With rev-vdW-DF2, we obtain for the reaction cyclo[CCH(O)CHCHCH]* + O* → cyclo[CCCH(O)CHCH]* + OH* on Ru(10-15) a C-H distance in the transition state (breaking bond) of 1.41 Å, a H-O distance in the transition state (forming bond) of 1.20 Å, a magnitude of the transition state's imaginary frequency (rigid slab) of 1283 cm-1, a net Bader charge on the adsorbate in the transition state of -1.81 e and a zero-point correction to the forward barrier of -0.14 eV.